Computed values

Compound & Symmetry & System & Functional & Remark & Result \\
\hline
Al2Cu & I4/mcm, tetragonal & isolated [100] wire in vacuum, 0.8 nm in diameter,, 21-atom Al14Cu7 repeat unit & DFT (r2SCAN) & - & Fermi-level DOS per atom 0.320 states/(eV atom) \\
ABC-type thermal ALD of IrSi (A = IrH(PF3)4, B = SiCl4, C = H2) on Si-terminated IrSi(011) (cell axes b < a < c) & - & doses: 10 Pa for 2 s then 100 Pa for 10 s then 100 Pa for 10 s, with 5 s purges & a mean-field microkinetic model on r2SCAN+rVV10//rev-vdW-DF2 (worse than guessing on published processes) & this model missed its lab check; growth from the precursor alone may be false; some by-products' volatility is assumed; saturation is unsure, as dense layers rebuild the surface; no growth of IrSi, with solid IrP2 favoured; that may be false, as this functional puts deposition too far uphill & net Ir gain per ALD cycle at a substrate temperature of 100 °C 0.00 atoms/nm²; net Si gain per ALD cycle at a substrate temperature of 100 °C 0.00 atoms/nm² \\
w-AlN & - & silicon interstitial defect, q = +4 & hybrid DFT (HSE06) & rough, as an atom is too loosely held to be harmonic & Si–N stretching force constant for the nearest N atom 23.6 eV/Å²; bond-stretching force constant between silicon and each of its 2nd to 3rd closest nitrogen atoms 11.1 eV/Å²; k_stretch(Si–N) for the 4th nearest N 5.0 eV/Å²; Si–Al stretching force constant for the nearest Al atom 11.6 eV/Å² \\
elementary step Ir(CH2CHCH2)2* + O* → Ir(CH2CHCH2)* + CH2CH(CH2)O* on Ir(111) & - & - & optB88-vdW//rev-vdW-DF2 & the same calculation in rev-vdW-DF2 missed its lab check; the barrier may be far too high, as the path may not begin at the reactant's lowest pose; only an estimate, as no saddle converged & activation barrier with respect to the separately adsorbed reactants 1.90 eV \\
a-SiO2 slab with 4.1 surface OH per nm² & - & MoO2Cl2 adsorbed on a full inhibitor layer of butylphosphonic acid (bound by BuPO3H2 + OH* → PC4H10O3* + H2O; 3.4 per nm²), 1.45 nm² periodic slab, gas held at 10 Pa & transition-state theory on rev-vdW-DF2//r2SCAN+rVV10 & not checked against measurements; one patch of a glass that a learned potential made; the slab has a lower form; with estimated vibrations & lg θeq for molecular adsorption at 400 °C, with no reactions considered -8.8 \\
the gas-phase dissociative ionization e⁻ + V(NEtMe)2 → V(NEtMe) + NEtMe⁺ (rearranged) + 2 e⁻ & - & - & B2GP-PLYP-D3(BJ)//ωB97X-D3(BJ) & not checked against measurements & minimum energy thermochemically required for the reaction at 0 K 8.50 eV \\
amorphous InGaZnO4 quenched at 3 K/ps & - & Zn atom (bonded to 4 O; 2.63 Å from the defect) at interstitial H (charge -1; as H on metal; nearest metals Ga at 1.6 Å, In at 2.1 Å, Zn at 2.6 Å, Zn at 3.2 Å and Zn at 3.3 Å) & LAK on r2SCAN geometries & such values missed their lab check; a learned potential made the glass; usually not the lowest form at this charge; includes a lasting rearrangement of the glass & ⁶⁷Zn quadrupolar coupling constant C_Q -22.9 MHz \\
amorphous In2O3 & - & O atom (bonded to 4 In; 3.35 Å from the defect) at an O vacancy holding one H (charge -1; as H on metal; the missing O was bonded to 3 In; nearest metals In at 1.8 Å, In at 1.9 Å, In at 2.2 Å, In at 3.5 Å and In at 3.5 Å) & DFT (r2SCAN) & such values missed their lab check; a learned potential made the glass; it may ionize in a larger cell; metals trap two of the electrons, and in HSE06 such forms are almost never as stable as charge +1 & C_Q(¹⁷O) 2.06 MHz; electric-field-gradient (EFG) asymmetry η 0.87 \\
Cu & Fm-3m, cubic & pulled along [100] under a steady isostatic pressure of 4 GPa, otherwise free to deform, stress and strain zeroed after pressurization & DFT (r2SCAN) & not checked against measurements; approximate; only a few wavevectors were tested & critical true stress σc (elastic instability occurs first) 10.4 GPa; engineering strain at which the crystal first becomes unstable in tension 9.1 % \\
Si-I & - & aluminum–vacancy pair, N↑ − N↓ equivalent to 2 μB at q = -1 and 1 μB at q = -2 & DD-r2SCAN & the spin is unsure; it has rearranged away from the named sites; from an extrapolated curve; such barriers missed their lab check, and real ones can be far lower & classical thermal barrier for electron capture from the 1D configuration-coordinate model, starting charge state -1 0.01 eV \\
4H-CSi & P63mc, hexagonal & substitutional tantalum on the silicon site, Si(k) site, total magnetization 1 μ_B (q = 0) and 2 μ_B (q = -1) & DD-r2SCAN & such values missed their lab check & emission bandwidth at 0 K for hole capture by a center of charge -1 0.31 eV \\
removal of H2O from gaseous BF(OH2) to leave BF & - & - & r2SCAN-D4//ωB97X-D3(BJ) & not checked against measurements; the neutral has a lower form & BDE at 0 K 0.07 eV \\